| Compound | Symmetry | Case | Method | Result |
|---|---|---|---|---|
| As1 Ga1 P2 Se6 | #146 | 2D form, layer count 2 | rVV10 | ⟨dNN⟩ 2.384 Å; distance between the outermost atomic planes 10.27 Å; average interlayer spacing 6.668 Å |
| ordered CuIn0.5Al1.5 | #42 | (110) surface plane, slab thickness = 6.5 Å | PBE | ⟨dNN⟩ 2.574 Å; extent of the slab's atomic coordinates along the surface normal 5.251 Å; shortest interatomic distance d_min 2.486 Å |
| 2H-WS2 | #194 | 2D form, layer count 4 | rev-vdW-DF2 | ⟨dNN⟩ 2.417 Å; distance between the outermost atomic planes 21.83 Å; average interlayer spacing 6.226 Å |
| TiP-type ZrAs | - | (11-20) surface plane, slab thickness = 5.7 Å | PBEsol | ⟨dNN⟩ 2.589 Å; extent of the slab's atomic coordinates along the surface normal 4.216 Å; shortest interatomic distance d_min 2.535 Å |